DFT results

1. β-Na2S2: r2SCAN+rVV10 a 4.433 Å, lattice parameter c 10.121 Å; vs expt.: a = 4.494, c = 10.228 Å (β, Li2O2 type, X-ray diffraction)
2. chalcopyrite AlCuSe2, on the r2SCAN structure: mBJ calculated band gap 1.85 eV; vs expt.: band gap = 2.67 eV (chalcopyrite, 298 K)